Calculations on spinel MgTi2S4 (space group Fd-3m) (double counting: fixed, bands: pbesol, kelvin: 600) with PBEsol+DMFT at 600 K with a fixed double counting yield a magnetic-ion share of the DMFT DOS at the gap edge where that share is smaller (0 if gapless or if a wide band sets the gap) of 0.00 %.

With r²SCAN+U, we obtain for NiTeO₃ (space group Pnma) a maximal altermagnetic spin-splitting energy of 0.12 eV, an average altermagnetic spin splitting of 0.029 eV and an altermagnetic (AM) stabilisation energy ΔE = min(E_non-AM) − min(EAM) of 3.0 meV per magnetic atom.

Calculations on Sr₂ZnO₂(SO₄) (space group Pca2₁) with DFT-r2SCAN yield a ΔEf of -2.36 eV/atom.

With DFT-r2SCAN, we obtain for V₂OS₃ (space group P2₁/m) a mean atomic volume of 17.8 Å³ per atom.

Calculations on Rh2O3(II)-type Fe₂O₃ with a study of an altermagnet's splitting in HSE06 (with r²SCAN's k-mesh correction) (remark: from a coarse k-mesh) yield a mean AM spin splitting at the HSE06 level of 0.046 eV.

Calculations on TiTaF₇ (space group I4/mmm) with r²SCAN+U+rVV10 yield a largest local moment of 0.72 μ_B, a saturation magnetization of 0.00 T and an energy advantage of parallel spin alignment over the best alternative arrangement of -1.2 meV per magnetic atom.

Calculations on GeSi2Se6 (space group P21/c) with r²SCAN+rVV10 yield a mean atomic volume of 27.0 Å³ per atom.

With r²SCAN+U+rVV10, we obtain for Hg₂MnF₆ (space group P1̄) a density ρ of 7.34 g/cm3 and an E_compound − E_competing phases of 24 meV/atom.

With DFT-PBEsol, we obtain for TiMo₆Mn (space group R3̄m) a bulk elastic modulus of 256 GPa.

With r²SCAN+rVV10, we obtain for InReS₃ (space group P1̄) a density ρ of 6.13 g/cm3, an E_compound − E_competing phases of 45 meV/atom and a cohesive energy per atom of 4.62 eV/atom.

Calculations on Ti₆Fe₂₄AlSi₁₇ (space group Immm) with DFT-r2SCAN yield a shear modulus G of 167 GPa and a modulus of elasticity of 413 GPa.

Calculations on the (112) ZrNb₃Fe₈ surface (space group P4̄m2) with DFT-r2SCAN yield a specific surface energy of 2.63 J/m2.